Formula  Space group  Case  Functional  Remark  Result
SiC  P6$_3$mc  Si replacing C at the Si-core 90-degree Shockley partial dislocation in the basal plane, 4H polytype, Burgers vector 1/3⟨1-100⟩, line along ⟨11-20⟩, glide plane (0001), core structure: glide set, with the double-period reconstruction, one defect per 12.3 Å of line  HSE06 on r2SCAN geometries  the same calculation in r2SCAN missed its lab check in Si  dislocation binding energy for a Fermi level 0.6 eV above the valence band maximum, positive if attractive 2.40 eV; dislocation binding energy for a Fermi level 2.91 eV above the valence band maximum, positive if attractive 2.36 eV
GaAs  F$\bar{4}$3m  interstitial F atom at the As-type core of a perfect 60-degree dislocation, Burgers vector 1/2⟨110⟩, line along ⟨110⟩, glide plane (111), core structure: glide set, with a 5/7 ring and a single period, one defect per 16.0 Å of line  r²SCAN  this method missed its lab check in Si; includes the potential of a charged line, which depends on the cell  defect–dislocation binding energy at midgap E$_F$, q = +1 at the core and q = -1 in the bulk, positive for attraction 0.75 eV; binding energy to the dislocation in charge state -1 (positive = attractive) 0.51 eV